Simulation summary

formula	symmetry	case	functional	remark	result
FeRhNi2	I4/mmm	(100) surface, 5.3 Å film	DFT (r2SCAN)	-	density of states within about 0.2 eV of the Fermi level 0.959 states/eV per atom; spin polarisation near the Fermi level -68.78 %; largest spin moment on one atom 3.387 μB
AlFe₂LaO₆	Imm2, #44	(100) slab, 5.6 Å film	HSE03	-	net magnetic moment 1.0 μB/atom
Ir₄La₈Ba	P1̄, #2	neutral nitrogen at an interstitial site, 26-atom cell	HISS	-	density of states within about 0.4 eV of the Fermi level 0.610 states/eV per atom
Al₂GaNiPd₂Hf₃	Amm2, #38	(010) slab, 12.2 Å film	r2SCAN+rVV10	-	density of states within about 0.2 eV of the Fermi level 0.560 states/eV per atom
Co2CuAl4	I4/mmm	-	MACE-MPA-0 (machine-learned potential)	-	volume 13 Å³/atom
La2PdGe2	C2/m	neutral Pd-on-La antisite (8-fold site), 30-atom cell	hybrid DFT (HSE06)	-	density of states within about 0.4 eV of the Fermi level 0.382 states/eV per atom
GaPt₂Mg	I4/mmm, #139	-	DFT (PBEsol)	-	density of states within about 0.4 eV of the Fermi level 0.244 states/eV per atom
Ga₂AuRhSr	P4/nmm, #129	(110) slab, 8.7 Å film	r2SCAN+D3(BJ)-ATM	-	surface energy 1.3 J/m2
Y2RuCo	-	(110) film, about 7 Å thick, with Pt for the outermost Co	DFT (PBEsol)	doubtful	spin polarisation near the Fermi level -25.43 %
KAsF6	C2/m	-	HISS	-	computed band gap 9.6 eV
Fe₂Ba₂OS₂F₂	I4/mmm, #139	neutral vacancy on the oxygen sublattice, 36-atom cell, from the pure elements	DFT (PBEsol)	-	formation energy 3.1 eV
ZnCaGe	P6₃/mmc, #194	-	DFT (PBEsol)	-	density of states within about 0.4 eV of the Fermi level 0.231 states/eV per atom
BaPdAs	P-6m2	(11-20) surface, 10.8 Å film	PET-MAD-S 1.6 (machine-learned potential)	-	surface energy 0.8 J/m2
Al₄Co₃Rh	P4/mmm, #123	nickel substituting for rhodium, 1 in 4	BEEF-vdW	doubtful	substitution energy 0.9 eV
InAuSb	F4̄3m, #216	(110) slab, 7.1 Å film	PET-OMat-S (machine-learned potential)	-	surface energy 0.3 J/m2
GaInBAs₃	Imm2, #44	cadmium substituting for indium, 1 in 5	hybrid DFT (HSE06)	doubtful	net spin moment of the cell 0.250 μB; largest spin moment on one atom 0.042 μB